Simulation summary

Ba8 Hf3 O24 Sb4 (space group Pm-3m) by r²SCAN → formation energy per atom -2.9 eV per atom
Si (silicon) by r²SCAN+rVV10 → bulk modulus B0 99 GPa; vs observed: bulk modulus 97.9 GPa (298 K, adiabatic, Voigt-Reuss-Hill average)
Ag12 Mg5 Pd1 Se24 Si6 (space group C2) by HSEsol → calculated energy gap including spin-orbit interaction 0.74 eV, density 5.10 g/cm³, energy above the convex hull of competing phases 50 meV per atom
Ag1 Rh5 Sn2 (space group C2/m) by r²SCAN → density 11.47 g/cm³, energy above the convex hull of competing phases 62 meV per atom, crystal binding energy relative to isolated atoms 4.80 eV per atom, density of states at the Fermi level 0.78 per eV per atom
Ca2 Li4 Mg1 N6 Si2(20-1) surface (space group C2/m) by r²SCAN → valence band maximum below the vacuum level 3.6 eV
half-Heusler MgPtSn(110) surface by r²SCAN → vacuum work function 4.2 eV
Sb1 Si1 Zr1 (space group P4/nmm) by r²SCAN → shear elastic modulus 88 GPa, Young's modulus 209 GPa
Ac1 Ba5 O18 Ta4 Zn2 (space group P2/m) by r²SCAN → bulk modulus B0 157 GPa
Al1 Si1 W3 (space group P4/nmm) by r²SCAN → shear elastic modulus 146 GPa, Young's modulus 364 GPa
B12 Hf3 Pb1 Ti4 Tl1 (space group P3m1) by r²SCAN → formation energy per atom -0.9 eV per atom
Ac3 Bi1 O1(100) surface (space group Pm-3m) by r²SCAN+rVV10 → surface energy γ 0.6 J/m^2
Cu8 Hf1 O24 Ta7 (space group P2), neutral vacancy on the O sublattice by r²SCAN → change in net magnetic moment per vacancy -2 μB
F10 K12 Si1 Te3(110) surface (space group Pmmm) by r²SCAN (remark: the crystal distorts in a learned potential) → electron affinity χ from a semilocal functional -0.15 eV, ionization potential (semilocal DFT) 2.88 eV
enargite-type copper thiophosphate by r²SCAN → r2SCAN-calculated ε_inf 8.65
Cs2LiAgTe2 (space group P-4m2) by HSE06+D3 → total magnetic moment per atom 0.0 μ_B/atom
Cu2 S3 Si1 (space group Cmc2_1) by r²SCAN → density 3.99 g/cm³, energy above the convex hull of competing phases 8 meV per atom, crystal binding energy relative to isolated atoms 4.09 eV per atom; vs observed: density 3.81 g/cm³ (high-temperature form)
C2 O4 Sc2 Zr3 (space group P-3m1) by r²SCAN → formation energy per atom -2.6 eV per atom
CoIrAl2 (space group Fm-3m) by r²SCAN → volume 13 Å³ per atom
Sc6Al2O (space group Fm-3m) by r²SCAN → density 3.28 g/cm³, energy above the convex hull of competing phases 40 meV per atom, crystal binding energy relative to isolated atoms 4.76 eV per atom, density of states at the Fermi level 0.82 per eV per atom
LiMnO2 (lithium manganese(III) oxide) (space group P2_1/c) by r²SCAN+U → bulk modulus B0 122 GPa
Sr2PbSnTe4 (space group R-3m) by r²SCAN+rVV10 → calculated band gap 1.6 eV
F6 O12 W5(010) surface (space group P1) by r²SCAN+rVV10 → surface energy γ 0.7 J/m^2
Be4 Ge1 Os1(111) surface (space group F-43m) by r²SCAN → surface energy γ 1.5 J/m^2
Cd1 La2 Se4 (space group I-42d) by HSE → calculated minimum direct energy gap 1.97 eV, calculated energy gap including spin-orbit interaction 1.81 eV